perovskite-type SrTiO3 in which barium replaces 3 of the strontium atoms in 4 formula units (lowest arrangement found, (001) film at -2% biaxial strain, space group P4mm) was studied in DFT (PBEsol) (remark: not checked against measurements; for one orientation of the dopants), where its energy cost of straining the stress-free cell equals 28.1 meV per formula unit and its mean biaxial stress (negative if compressive) equals -4.4 GPa.
A free-standing 0.8 nm diameter [110] nanowire of RhAl in Pm-3m (16 atoms per repeat, as Al8Rh8, 300 K, current along the wire) was studied in PBEsol on rescaled r2SCAN geometries (remark: not checked against measurements; very sensitive to the Fermi level), where its ballistic conductance Gb with EF shifted by -0.2 eV equals 5.62 G₀, its ballistic conductance Gb with EF shifted by -0.1 eV equals 3.60 G₀, its ballistic conductance Gb with EF shifted by +0.1 eV equals 5.29 G₀ and its ballistic conductance Gb with EF shifted by +0.2 eV equals 6.83 G₀.
Within DD-r2SCAN, a Rh interstitial defect in 4H-carborundum in P6_3mc, hexagonal (net spin moment: 2 μB for charge +1, 1 μB for charge 0, metastable defect configuration for charge 0) (remark: the spin is unsure) is found to have a trap level Et − Ev (+/0) of 1.57 eV and a trap depth Ec − Et (+/0) of 1.93 eV.
Pd(CO)⁻ formation through loss of neutral CO in DEA to gaseous Pd(CO)2 was studied in ωB97M-V//ωB97X-D3(BJ) (remark: not checked against measurements), where its thermochemical onset at 0 K equals 1.00 eV.
Within HSE06 hybrid DFT, W on Ga's site with added F near the interface of amorphous Al2O3 on amorphous InGaZnO4 (6.7 Å into the amorphous InGaZnO4 from interface 1) (remark: one site in one model; includes a wider rearrangement of the stack; not checked against measurements) is found to have a ΔE of the passivation reaction with F2 molecules as reference, EF = midgap of a-InGaZnO4 (ΔE < 0 exothermic) of -1.83 eV and a reaction energy of passivation by HF with release of 1/2 H2, Fermi level at midgap of amorphous InGaZnO4 (negative = exothermic) of 1.07 eV.
Within rev-vdW-DF2, the Al(CH3)3I* → Al(CH3)2I* + CH3* reaction on aluminum-terminated γ-TiAl(110) (remark: this method missed its lab check; only an estimate, as no saddle converged; a reactant or product has no intact minimum; further bonds break past the saddle) is found to have an ETS − EIS, with the adsorbed reactant as initial state of 0.42 eV.
(La, Nb)-codoped t-HfO2 (P42/nmc) with dopants on 3.12% and 3.12% of cation sites, respectively (fully relaxed, single Hf30LaNbO64 SQS) was studied in HSE06 hybrid DFT (remark: not checked against measurements; the tetragonal cell is distorted, and is tetragonal only on average), where its smallest pseudocubic lattice constant equals 5.085 Å, its bpc (apc ≤ bpc ≤ cpc) equals 5.102 Å and its length of the longest pseudocubic cell edge equals 5.235 Å.
Within r2SCAN molecular dynamics, one impact of a neutral 25 eV Ar atom on F-terminated Si(100)-(2×1) (one F per dimer atom) (incident along the normal, aimed at a point 0.1 Å from the highest atom, which is F, on a line that passes 0.11 Å from F 1.5 Å above the top and 0.60 Å from Si at the top, slab at 0 K, depths below the host's highest atom, negative above it) (remark: one trajectory, not a mean) is found to have a projectile kinetic energy Ek at time 88.1 fs of 0.33 eV, a projectile kinetic energy Ek at time 129.5 fs of 0.18 eV, a projectile kinetic energy Ek at time 213.5 fs of 0.20 eV, a projectile kinetic energy Ek at time 294.3 fs of 0.58 eV, a projectile kinetic energy Ek at time 387.3 fs of 1.15 eV and a projectile kinetic energy Ek at time 441.3 fs of 1.19 eV.
a fully strained (unrelaxed in-plane) epitaxial V layer on Mg(0001) was studied in DFT (PBEsol) (remark: the same calculation in r2SCAN+rVV10 missed its lab check on wetting; a layer relaxed to another structure in this method), where its energy change per atom on transferring metal from its unstrained bulk to monolayer 2 equals -0.19 eV and its energy change per atom on transferring metal from its unstrained bulk to monolayer 3 equals 0.90 eV.
The reaction O-SiH2(NEt2)* → O-SiH3* + EtN=CHMe (β-hydride elimination; following O-H* + SiH2(NEt2)2 → O-SiH2(NEt2)* + HNEt2; the grafted Si is bonded to one O of the surface) on α-cristobalite SiO2(101) with 4.9 single silanols per nm² (1.63 nm² cell) was studied in ωB97M-V//r2SCAN+rVV10 with a CCSD(T) cluster correction (remark: not checked against measurements), where its reaction energy with products at infinite separation equals 2.10 eV, its energy of reaction to the adsorbed products (desorption not included) equals 1.36 eV and its energy required to desorb the gaseous product equals 0.73 eV.
Within HSE06 on r2SCAN+rVV10 geometries, a vdW stack of 6 MoSe2 monolayers in AbA/BcB/CaC/AbA/BcB/CaC registry (site order: bottom to top, uppercase = anion) (remark: not checked against measurements) is found to have a share of the VBM partial charge density in layer 6 from the bottom of 16 %, an E_CBM(0.56 Γ→K) − E_vac (top side) of -4.075 eV, a fraction of the CBM probability density in layer 1 from the bottom of 23 %, a fraction of the CBM probability density in layer 2 from the bottom of 38 %, a fraction of the CBM probability density in layer 3 from the bottom of 26 % and a fraction of the CBM probability density in layer 4 from the bottom of 10 %.
An O atom (bonded to 1 In, 1 Ga and 1 Zn; 2.94 Å from the defect) at an O vacancy holding one H (charge +1; as H on metal; the missing O was bonded to 2 In, 1 Ga and 1 Zn; nearest metals Ga at 1.7 Å, In at 2.4 Å, Zn at 2.6 Å, In at 2.8 Å and Zn at 3.2 Å) in InGaZnO4 (amorphous) was studied in r2SCAN meta-GGA (remark: such values missed their lab check; a learned potential made the glass), where its NQCC C_Q for ¹⁷O equals 5.77 MHz and its asymmetry ηQ of the quadrupole coupling tensor equals 0.40.
Within PBE0-D3(BJ)//ωB97X-D3(BJ), gaseous ZrHCl3 (name: trichlorohydridozirconium) (remark: not checked against measurements) is found to have an IE_v of 11.22 eV, an adiabatic IP (cation undergoes rearrangement) of 9.78 eV, a vertical first electron affinity of 1.02 eV, an adiabatic electron affinity of 1.46 eV and a negative-ion vertical detachment energy of 1.96 eV.
Within r2SCAN+rVV10, perovskite-structured DyAlO3 (fully relaxed, space group Pnma) (remark: not checked against measurements; 4f levels left out) is found to have an O contribution to the valence band maximum of 0.90, a Dy contribution to the valence band maximum of 0.09, a CBM Dy fraction of 0.83 and a CBM O fraction of 0.17.
the As–Br bond in gas-phase AsBr was studied in PBE0-D3(BJ)//ωB97X-D3(BJ) (remark: not checked against measurements), where its BDE at 0 K equals 2.74 eV.
Within HSE06 on r2SCAN geometries, an added Ru atom in a-LaAlO3 (charge state q = +3, electron chemical potential at midgap, average over the cells' most stable sites) (remark: not checked against measurements; a learned potential made the glass) is found to have a solution energy (atomic Ru reference) of -2.78 eV.